First-principles data

Lu2CN2O2 in P63/mmc | r²SCAN | hole mass (harmonic mean over directions): 2.428 m_e
Pt3HgMgSi in R3m, No. 160, at the lattice parameters of MgZnPt3Si | HSE06 | calculated band gap: 0.00 eV
ZnSiAs2 in Pna2_1, No. 33 | TM | calculated smallest direct gap: 1.276 eV [experimental value: ZnSiAs2 (chalcopyrite, I-42d): smallest direct gap 2.13 eV (300 K, A transition, pseudodirect material)]
PtCs4O4 in C2/m, No. 12, biaxially strained by -3% in the (001) plane | r²SCAN | longest distance from O to its first shell of neighbours: 1.943 Å | strain normal to the (001) plane: 2.023 %